Computed values

Compound & Symmetry & Case & Method & Remark & Result \\
\hline
Td-WTe2 & - & - & mBEEF & - & average DOS within approximately ±0.4 eV of the Fermi level 0.222 states/eV per atom \\
Na4InRh3Se8 & R-3m, No. 166 & - & DFT-HSE06 & - & enthalpy of formation -0.9 eV atom⁻¹ \\
Ti6RhNi5 & C2/m, No. 12 & (100) slab, 19.1 Å thick film & BEEF-vdW & - & calculated bandgap energy 0.0 eV \\
CaMnRhP2 & I-4m2, No. 119 & (100) slab, 7.9 Å thick film & DFT-PBEsol & doubtful & E_vac − E_F 4.0 eV \\
Sr2V2O7 & P-1, No. 2 & Vac_O^0 (site 1 of 7), 44-site supercell & DFT-HSE06 & - & calculated widest gap in the density of states around E_F 2.140 eV; calculated energy separation between the highest filled and lowest empty states 2.140 eV; total magnetic moment per cell 2 μB; maximum site-projected spin moment 0.741 μB \\
In3AlP2Sb2 & Amm2, No. 38 & - & PBEsol+D3(BJ) & doubtful: it includes the strain energy of another functional's geometry & enthalpy of formation -0.1 eV atom⁻¹ \\
Hf3Zr2Se10 & C2/m, No. 12 & two-dimensional structure, 1-layer & HSE06+D3 & - & calculated E_g (direct) 1.262 eV \\
Pt2Ag3 & I4/mmm & - & SevenNet-l3i5 (machine-learned potential) & - & enthalpy of formation 0.1 eV atom⁻¹ \\